Simulation summary

According to r²SCAN, Ti4FeSi3 [I4/mcm, No. 140] has a largest atomic moment of 2.13 μB, a magnetisation of 0.11 T, a size of the spin polarisation at Fermi level of 4 % and a lead of parallel spins over the best other order of 14.2 meV per magnetic atom.
According to HSE06, CsH4F5 [I41/a] has a calculated least direct gap of 9.66 eV.
According to r²SCAN, OsIrCu2Zn4 [Amm2, No. 38] has a net magnetic moment of 0.00 μB/atom.
According to DD-RSH-CAM with spin-orbit coupling, chalcopyrite-type ZnGeP2 has a calculated excess of the least direct gap over the band gap by DD-RSH-CAM of 0.12 eV.
At the r²SCAN level, LiCdInF6 [P-31c, No. 163] shows a formation energy of -2.71 eV/atom.
According to r²SCAN, PdSn [P63/mmc] has a formation energy of -0.49 eV/atom.
At the PBEsol level, Cs3NiCl5 [I4/mcm, No. 140] (compare: mixture) shows a volume in PBEsol of 33.21 Å³ per atom and a formation energy in PBEsol of -1.553 eV per atom.
At the r²SCAN+U+rVV10 level, Ca2MnO2(OH)3 [P-1, No. 2] shows a net magnetic moment of 0.00 μB/atom.